Calculated properties

According to HSE06, a Sc-on-Mo substitution (ScMo) in 2H-MoTe2 [P6_3/mmc] has a distance between Sc and its nearest neighbor Te in the 0 charge state of 2.81 Å, a Sc off-site displacement, q = 0 of 0.01 Å, a distance between Sc and its nearest neighbor Te in the -1 charge state of 2.81 Å, a Sc off-site displacement, q = -1 of 0.04 Å, a distance between Sc and its nearest neighbor Te in the -2 charge state of 2.81 Å and a Sc off-site displacement, q = -2 of 0.05 Å. According to DD-RSH-CAM, a Sc-on-Bi substitution (ScBi) in rhombohedral Bi2Te3 [R-3m] has a distance between Sc and its nearest neighbor Te in the 0 charge state of 2.96 Å and a Sc off-site displacement, q = 0 of 0.23 Å.